{"formula": "KTl7S8O24F8", "sg": "Cm", "xc": "HSE06", "formation energy per atom [eV atom⁻¹]": -1.6}